First-principles data

BiNa$_2$KBr$_6$ in R3, (0001) in-plane biaxial strain of -0.8% / DFT (LDA) / strain energy 0.290 meV per atom / average of the two in-plane principal stresses (tension taken as positive) -0.191 GPa
MgTiN2 in R-3m, +2% biaxial strain in the (0001) plane / DFT-r2SCAN / strain energy 13.18 meV per atom / average of the two in-plane principal stresses (tension taken as positive) 10.77 GPa
zinc metagermanate in Amm2, under uniaxial strain of +2% in the [010] direction / rigid-ion Morse (force field) / strain energy 3.395 meV per atom / uniaxial stress (tension positive) 3.903 GPa
PbSi$_5$ in C2/m, (001) in-plane biaxial strain of +2.4%, no out-of-plane cell relaxation / PET-OMAD-S (machine-learned potential) / strain energy 13.20 meV per atom / average of the two in-plane principal stresses (tension taken as positive) 3.688 GPa
SiGe in P$\bar{6}$m2, applied [0001]–[11$\bar{2}$0] shear of +2.4% / GFN1-xTB (tight binding) / strain energy 1.306 meV per atom / shear stress component 0.755 GPa
GaGeP in P3m1, applied [0001]–[11$\bar{2}$0] shear of +4.5% / PET-OMat-S (machine-learned potential) / strain energy 5.696 meV per atom / shear stress component 1.840 GPa
PtBa$_3$O$_4$ in I4/mmm, (001) in-plane biaxial strain of -1% / r2SCAN+SOC / strain energy 3.625 meV per atom / average of the two in-plane principal stresses (tension taken as positive) -3.247 GPa
ZnHg$_3$SeTe$_3$ in Pmm2, (001) in-plane biaxial strain of +0.8% / Stillinger-Weber (force field) / strain energy 0.715 meV per atom / average of the two in-plane principal stresses (tension taken as positive) 0.461 GPa
BN in P-6m2, -4.5% uniaxial strain along [1-100] / rev-vdW-DF2 / strain energy 49.89 meV per atom / uniaxial stress (tension positive) -40.50 GPa
NiAs-type CuSn, (0001) in-plane biaxial strain of +2% / rev-vdW-DF2 (remark: doubtful) / strain energy 7.188 meV per atom
cubic gallium antimonide, (111) in-plane biaxial strain of +2.4%, no out-of-plane cell relaxation / DFT (LDA) / strain energy 12.73 meV per atom / average of the two in-plane principal stresses (tension taken as positive) 2.874 GPa
2H-CuAlO2 in P63/mmc, +2% biaxial strain in the (11-20) plane, other dimensions held / DFT-PBEsol / strain energy 11.52 meV per atom / average of the two in-plane principal stresses (tension taken as positive) 9.597 GPa